Computed values

Formula  Space group  Theory  Remark  Result
KPtO2  Cmcm, no. 63  r2SCAN  -  theoretical least direct gap 0.62 eV
Co2PtBe2  I4/mmm  r2SCAN  the magnetic order is undecided  largest atomic moment 1.76 μB; magnetisation 0.70 T; size of the spin polarisation at Fermi level 68 %; lead of parallel spins over the best other order 2.7 meV per magnetic atom